Simulation summary

compound & space group & system & theory & remark & result \\
\hline
CmCl$_{3}$ & P6$_{3}$/m, No. 176 & - & PBEsol & - & theoretical E$_{g}$ 2.54 eV \\
Mg2Cd2S3Se & R3m & - & B3LYP & - & theoretical E$_{g}$ 2.63 eV \\
indium manganese gallium chloride InMnGaCl$_{6}$ & P312, No. 149 & collinear AFM, moments changing sign from one (0001) plane to the next & HSE06 & - & theoretical E$_{g}$ 2.94 eV \\
CrMn$_{2}$Pd intermetallic & Fm-3m, No. 225 & - & TASK & - & net spin moment 3.12 μ_B/atom \\
MgAu$_{2}$In intermetallic & Fm-3m, No. 225 & - & PET-OMat-S (machine-learned potential) & - & G$_{H}$ 16.14 GPa; Young's modulus (Voigt–Reuss–Hill average) 45.43 GPa; elastic stiffness c11 90.84 GPa; elastic stiffness c12 76.95 GPa; elastic stiffness c44 28.07 GPa; isotropic Poisson ratio (VRH) 0.407 \\
Pt$_{3}$Ni$_{4}$ intermetallic & R3, No. 146 & - & EAM (force field) & - & volume per atom 12.3 Å³/atom \\
NpCuPO & P4/nmm, No. 129 & uniaxially strained by +0.8% along [001] & PBEsol & - & avg. transverse strain ε$_{T}$ -0.241 % \\
magnesium mercury zinc telluride Mg$_{2}$HgZnTe$_{4}$ & P3m1, No. 156 & - & SCAN & - & heat of formation -0.64 eV per atom \\
MoPd$_{8}$ intermetallic & I4/mmm, No. 139 & +0.75% (001) biaxial strain & r²SCAN & - & E$_{strained}$ − E$_{unstrained}$ 1.075 meV atom⁻¹; mean in-plane normal stress in the tension-positive convention 1.387 GPa \\
TaVSi$_{6}$C$_{8}$ & Pm, No. 6 & uniaxially strained by -1.5% along [100] & LAK & - & DOS within ~0.4 eV of E$_{F}$ 0.171 states/eV per atom; spin polarization near the Fermi level 10.14 %; largest local magnetic moment (spin contribution) 0.878 Bohr magnetons \\
SiS$_{2}$ & Pa-3, No. 205 & - & PET-MAD-S 1.6 (machine-learned potential) & doubtful: it includes the strain energy of another functional's geometry & ΔE (vs. P6322 phase) 268.2 meV atom⁻¹ \\
TiNb$_{3}$CN$_{3}$ & P3m1, No. 156 & - & r²SCAN & - & lattice parameter a 3.051 Å; unit-cell parameter c 10.65 Å; crystallographic density D$_{x}$ 7.356 g/cm³; average nearest-neighbour interatomic distance 2.177 Å \\